First-principles data

Compound & Space group & Case & Method & Remark & Result & observed \\
\hline
α-Ga₂O₃ & - & - & DFT-PBEsol & - & ρ_calc 6.412 g/cm3; nearest-neighbor distance averaged over all atoms 1.931 Å; lattice parameter a 5.000 Å; c-axis lattice parameter 13.45 Å; smallest separation between any gallium atom and another atom 1.931 Å & density 6.46 g/cm³ (α), a = 4.983, c = 13.423 Å (α, corundum) \\
AgHZnP₂O₇ & P1̄ & - & DFT-PBE & - & ρ_calc 4.080 g/cm3; nearest-neighbor distance averaged over all atoms 1.558 Å; lattice parameter a 6.560 Å; unit-cell parameter b 6.635 Å; c-axis lattice parameter 7.260 Å; average distance from the Ag site to its 9 nearest neighbors 2.723 Å & - \\
HfTe₂ & P3̄m1 & - & PBE+D3(BJ) & - & ρ_calc 8.403 g/cm3; nearest-neighbor distance averaged over all atoms 2.870 Å; lattice parameter a 3.883 Å; c-axis lattice parameter 6.564 Å; average distance from the Te site to its 3 nearest neighbors 2.870 Å & a = 3.951, c = 6.659 Å (CdI2 type) \\
ordered HfS₀.₅Se₁.₅ & P3̄m1 & P-3m1 order with 12% unlike pairs & PBE+D3(BJ) & - & ρ_calc 7.366 g/cm3; nearest-neighbor distance averaged over all atoms 2.637 Å; lattice parameter a 3.689 Å; c-axis lattice parameter 23.95 Å & - \\
MoLaP₃ & Ama2 & at 4 GPa & DFT-PBEsol & - & ρ_calc 5.921 g/cm3; nearest-neighbor distance averaged over all atoms 2.521 Å; shortest P–neighbor distance in the first coordination shell 2.358 Å; maximum distance from P to its first-shell neighbors 2.800 Å; relative change in volume ΔV/V0 -21.09 % & - \\
AlTlHfAs₂ & P4̄m2 & - & DFT-PBEsol & - & ρ_calc 7.137 g/cm3; nearest-neighbor distance averaged over all atoms 2.725 Å; lattice parameter a 4.056 Å; c-axis lattice parameter 7.915 Å; average distance from the Hf site to its 8 nearest neighbors 2.758 Å & - \\
HgGeSe₂ & P6̄m2 & - & rVV10 & - & ρ_calc 5.516 g/cm3; nearest-neighbor distance averaged over all atoms 2.660 Å; lattice parameter a 4.227 Å; c-axis lattice parameter 16.77 Å; average distance from the Hg site to its 4 nearest neighbors 2.699 Å & - \\
GaFeBi₂O₆ & R3 & - & DFT-PBE & - & ρ_calc 8.242 g/cm3; nearest-neighbor distance averaged over all atoms 2.026 Å; lattice parameter a 5.623 Å; c-axis lattice parameter 14.11 Å; average distance from the Ga site to its 6 nearest neighbors 2.048 Å & - \\
AuBiCl4 & C2/m & - & PBE+D3(BJ) & - & ρ_calc 5.257 g/cm3; nearest-neighbor distance averaged over all atoms 2.695 Å; lattice parameter a 11.92 Å; unit-cell parameter b 3.997 Å; c-axis lattice parameter 7.283 Å; lattice parameter β (conventional cell) 94.12 degrees & - \\
Sn₄PdAu₃ & P3̄m1 & - & DFT-PBEsol & - & ρ_calc 11.24 g/cm3; nearest-neighbor distance averaged over all atoms 2.777 Å; lattice parameter a 4.235 Å; c-axis lattice parameter 11.15 Å; average distance from the Pd site to its 8 nearest neighbors 2.754 Å & - \\
NbSn₂VTe₈ & P2/m & - & PBE+D3(BJ) & - & ρ_calc 6.963 g/cm3; nearest-neighbor distance averaged over all atoms 2.845 Å; lattice parameter a 6.718 Å; unit-cell parameter b 3.919 Å; c-axis lattice parameter 12.70 Å; lattice parameter β (conventional cell) 90.59 degrees & - \\
Cr₂W₄CN & P3̄m1 & - & DFT-PBE & doubtful & ρ_calc 14.12 g/cm3; nearest-neighbor distance averaged over all atoms 2.259 Å; lattice parameter a 2.975 Å; c-axis lattice parameter 13.27 Å; average distance from the W site to its 3 nearest neighbors 2.127 Å & - \\
spinel In₂MgO₄ & Fd3̄m & - & DFT-PBE & - & ρ_calc 5.699 g/cm3; nearest-neighbor distance averaged over all atoms 2.097 Å; lattice parameter a 9.050 Å; average distance from the Mg site to its 4 nearest neighbors 2.052 Å & a = 8.81 Å (spinel, inverse spinel) \\
1T-NbSe₂ & P3̄m1 & - & PBE+D3(BJ) & - & ρ_calc 6.722 g/cm3; nearest-neighbor distance averaged over all atoms 2.596 Å; lattice parameter a 3.425 Å; c-axis lattice parameter 6.101 Å; average distance from the Se site to its 3 nearest neighbors 2.596 Å & a = 3.53, c = 6.29 Å (1T); NbSe2 (hexagonal, P63/mmc): density 6.3 g/cm³ (298 K) \\
InAg₂La & Fm3̄m & +0.75% biaxial strain in the (110) plane & DFT-PBE & - & ρ_calc 8.128 g/cm3; nearest-neighbor distance averaged over all atoms 3.124 Å; shortest La–neighbor distance in the first coordination shell 3.144 Å; maximum distance from La to its first-shell neighbors 3.150 Å; lattice strain Δd/d0 of the (110) planes -0.814 % & - \\
PtPdSTe & R3m & - & rev-vdW-DF2 & - & ρ_calc 9.361 g/cm3; nearest-neighbor distance averaged over all atoms 2.477 Å; lattice parameter a 3.721 Å; c-axis lattice parameter 20.46 Å; average distance from the Pd site to its 7 nearest neighbors 2.703 Å & - \\
Ta₂Si₄C₃Ge₃ & P3m1 & - & rev-vdW-DF2 & - & ρ_calc 6.488 g/cm3; nearest-neighbor distance averaged over all atoms 2.090 Å; lattice parameter a 3.318 Å; c-axis lattice parameter 19.55 Å; mean distance between the Ta site and its first-shell neighbors 2.029 Å & - \\
Sn₂BaO₃ & P4/nmm & - & rev-vdW-DF2 & - & ρ_calc 5.229 g/cm3; nearest-neighbor distance averaged over all atoms 2.293 Å; lattice parameter a 3.990 Å; c-axis lattice parameter 16.86 Å; average distance from the Ba site to its 4 nearest neighbors 2.433 Å & - \\
Al₄CuMgO₈ & F4̄3m & -1% uniaxial strain along [001] & DFT-PBEsol & - & ρ_calc 4.059 g/cm3; nearest-neighbor distance averaged over all atoms 1.915 Å; shortest Al–neighbor distance in the first coordination shell 1.904 Å; maximum distance from Al to its first-shell neighbors 1.927 Å; mean transverse normal strain 0.414 % & - \\
BaAg4PSb & R3m & - & DFT-PBEsol & - & ρ_calc 7.784 g/cm3; nearest-neighbor distance averaged over all atoms 2.756 Å; lattice parameter a 4.579 Å; c-axis lattice parameter 25.43 Å; average distance from the Ba site to its 14 nearest neighbors 3.578 Å & - \\
SnCdO₂ & P4/mmm & - & DFT-PBE & - & ρ_calc 7.196 g/cm3; nearest-neighbor distance averaged over all atoms 2.462 Å; lattice parameter a 3.511 Å; c-axis lattice parameter 4.924 Å; average distance from the Sn site to its 6 nearest neighbors 2.476 Å & - \\
HfPbAu₂O₄ & P3̄m1 & - & DFT-PBEsol & - & ρ_calc 10.83 g/cm3; nearest-neighbor distance averaged over all atoms 2.055 Å; lattice parameter a 3.512 Å; c-axis lattice parameter 12.11 Å; average distance from the Au site to its 2 nearest neighbors 1.995 Å & - \\
GaKSTe & R3m & - & DFT-PBEsol & - & ρ_calc 3.296 g/cm3; nearest-neighbor distance averaged over all atoms 2.482 Å; lattice parameter a 4.306 Å; c-axis lattice parameter 25.27 Å; average distance from the K site to its 3 nearest neighbors 2.914 Å & - \\
CaMnF4 & I4/mcm & - & DFT-PBEsol & - & ρ_calc 3.745 g/cm3; nearest-neighbor distance averaged over all atoms 2.119 Å; lattice parameter a 5.344 Å; c-axis lattice parameter 10.62 Å; average distance from the Mn site to its 4 nearest neighbors 2.077 Å & - \\
TiWAl2Co2 & P-4m2 & - & DFT-PBE & - & ρ_calc 8.308 g/cm3; nearest-neighbor distance averaged over all atoms 2.490 Å; lattice parameter a 4.879 Å; c-axis lattice parameter 6.777 Å & - \\
Ba & Fm-3m & - & DFT-PBEsol & - & ρ_calc 3.878 g/cm3; nearest-neighbor distance averaged over all atoms 4.365 Å; lattice parameter a 6.173 Å; smallest separation between any barium atom and another atom 4.365 Å & Ba (Im-3m): density 3.59 g/cm³ \\
cubic CsSrBr3 & Pm-3m & - & DFT-PBEsol & - & ρ_calc 3.716 g/cm3; nearest-neighbor distance averaged over all atoms 3.196 Å; lattice parameter a 5.903 Å; average distance from the Sr site to its 6 nearest neighbors 2.951 Å & - \\
Ga₅NSb₄ & P4/mmm & - & DFT-r2SCAN & - & ρ_calc 6.258 g/cm3; nearest-neighbor distance averaged over all atoms 2.532 Å; lattice parameter a 3.974 Å; c-axis lattice parameter 14.28 Å; average distance from the N site to its 10 nearest neighbors 2.885 Å & - \\
ordered AlSb₀.₂₅As₀.₇₅ & P4̄3m & -3% uniaxial strain along [001] & DFT-PBE & - & ρ_calc 3.794 g/cm3; nearest-neighbor distance averaged over all atoms 2.514 Å; shortest As–neighbor distance in the first coordination shell 2.498 Å; maximum distance from As to its first-shell neighbors 2.501 Å; mean transverse normal strain 0.998 % & - \\
Cs4KF5 & C2/m & - & DFT-PBE & - & ρ_calc 4.115 g/cm3; nearest-neighbor distance averaged over all atoms 2.903 Å; lattice parameter a 14.06 Å; unit-cell parameter b 4.222 Å; c-axis lattice parameter 10.41 Å; lattice parameter β (conventional cell) 119.6 degrees & - \\
Mn₃HgS₄ & P3̄m1 & at 1.5 GPa & DFT-PBE & - & ρ_calc 5.986 g/cm3; nearest-neighbor distance averaged over all atoms 2.457 Å; average distance from the Hg site to its 6 nearest neighbors 3.285 Å & - \\
SnCa₂PCl₃ & P4/mmm & - & DFT-PBE & - & ρ_calc 2.906 g/cm3; nearest-neighbor distance averaged over all atoms 2.863 Å; lattice parameter a 5.799 Å; c-axis lattice parameter 5.714 Å; average distance from the Ca site to its 6 nearest neighbors 2.885 Å & - \\